Simulation summary

With SCAN, we obtain for GaAl3Cd2Se8 in C2 a directional harmonic mean hole mass ⟨1/mh*⟩⁻¹ of 0.482 m_e.